Computed values

When ordered Bi2Te2.5S0.5 in Cm, #8 is calculated with r2SCAN, of the electrons alone, at long wavelengths, the linear birefringence is 1.014 and the refractive index n is 4.695. When Li4Sr3Ge2N6 in C2/m, #12 is calculated with r2SCANh, of the electrons alone, at long wavelengths, the linear birefringence is 0.102 and the refractive index n is 2.185. When Ag2HgGeS4 in Pc is calculated with r2SCAN, of the electrons alone, at long wavelengths, the linear birefringence is 0.071 and the refractive index n is 2.710. We ran HSE06, on the structure from r2SCAN+U, of the electrons alone, at long wavelengths on NbVO4 in C2/m, #12 and found that its linear birefringence is 0.084 and its refractive index n is 2.146. When BiZrO4 in P-1, #2 is calculated with r2SCANh, of the electrons alone, at long wavelengths, the linear birefringence is 0.090 and the refractive index n is 2.291. When Na3WN3 in Cc, #9 is calculated with r2SCAN, of the electrons alone, at long wavelengths, the linear birefringence is 0.210 and the refractive index n is 2.053. When BaZn2O3 in Cmc21, #36 is calculated with r2SCANh, of the electrons alone, at long wavelengths, the linear birefringence is 0.030 and the refractive index n is 1.937. When Gd5C2Cl9 in P21/c is calculated with HSE06, on the structure from r2SCAN, of the electrons alone, at long wavelengths, the linear birefringence is 0.138 and the refractive index n is 1.946. When Y3MnO7 in C2221, #20 is calculated with HSE06, on the structure from r2SCAN, of the electrons alone, at long wavelengths, the linear birefringence is 0.267 and the refractive index n is 2.264. We ran r2SCAN, of the electrons alone, at long wavelengths on BaSi2-type BaGe2 and found that its linear birefringence is 0.106 and its refractive index n is 3.396. We ran r2SCAN, of the electrons alone, at long wavelengths on MgGa2SnN4 in I-42m, #121 and found that its linear birefringence is 0.037 and its refractive index n is 2.393. When Ba2ZnWO6 in Fm-3m, #225 is calculated with r2SCANh, of the electrons alone, at long wavelengths, the linear birefringence is 0.000 and the refractive index n is 2.090.